Calculated properties

## TaCo2NiSi5, slab model of the (11-20) surface, roughly 8 angstroms thick, using the ordered phase's crystallographic axes
PBEsol results
lattice constant a: 6.593 Å
lattice constant b: 9.590 Å
mean distance to the nearest neighbour: 2.285 Å
height between the outermost atoms: 5.950 Å